{"formula": "Zn3P2O8", "sg": "P-1", "xc": "r2SCAN+D3(BJ)", "hole effective mass mh* harmonically averaged over directions [m_e]": 1.690}
{"formula": "CuAl6", "sg": "I4/mmm", "xc": "r2SCAN", "volume per atom [Å3/atom]": 15.1}
{"formula": "LaTaN2O", "sg": "Pbcm", "case": "neutral V_La defect, pure-element reservoirs, 40-atom supercell", "xc": "HSE06", "remark": "doubtful: it includes the strain energy of another functional's geometry", "defect formation energy [eV]": 10.41}
{"formula": "Gd2SCl4", "sg": "C2/c", "case": "(001) facet, 6.8 Å thick film", "xc": "HISS", "ionization potential [eV]": 6.48}